Simulation summary

Calculations on CsTmMnCl₆ (P312) with r2SCAN+U+rVV10 yield a local magnetic moment on Mn excluding 4f moments of 4.50 μ_B. With r²SCAN, we obtain for Er₃FeGe₃ (Cmcm) a local magnetic moment on Fe excluding 4f moments of 2.69 μ_B. Calculations on perovskite terbium manganite with r2SCAN+U yield a local magnetic moment on Mn excluding 4f moments of 3.34 μ_B. With r²SCAN, we obtain for HoTiSi (P4/nmm) a local magnetic moment on Ho excluding 4f moments of -0.14 μ_B and a local magnetic moment on Ti excluding 4f moments of 0.68 μ_B. Calculations on NdNiO₃ (Pnma) with r2SCAN+U yield a local magnetic moment on Ni excluding 4f moments of 1.18 μ_B. With r2SCAN+U, we obtain for Tb2Co(SO4)2(TeO3)2 (P-1) a local magnetic moment on Co excluding 4f moments of 2.61 μ_B. With r2SCAN+rVV10, we obtain for Ho₆CoBi₂ (P6̄2m) a local magnetic moment on Co excluding 4f moments of 1.15 μ_B. With r2SCAN+rVV10, we obtain for TbScSb (P4/nmm) a local magnetic moment on Sc excluding 4f moments of 0.27 μ_B. Calculations on SmNpN₂Te (P2₁/m) with r²SCAN yield a local magnetic moment on Np excluding 4f moments of 1.83 μ_B and a local magnetic moment on Te excluding 4f moments of -0.06 μ_B. With r²SCAN, we obtain for NdCd (Pm3̄m) a local magnetic moment on Nd excluding 4f moments of 0.23 μ_B and a local magnetic moment on Cd excluding 4f moments of 0.03 μ_B. With r2SCAN+rVV10, we obtain for Rb₂Sm₂PaTe₆ (C2/m) a local magnetic moment on Pa excluding 4f moments of 1.05 μ_B. Calculations on A-site-ordered perovskite HoCu₃Mn₄O₁₂ with r2SCAN+U yield a local magnetic moment on Cu excluding 4f moments of -0.67 μ_B, a local magnetic moment on Mn excluding 4f moments of 2.87 μ_B and a local magnetic moment on O excluding 4f moments of -0.09 μ_B.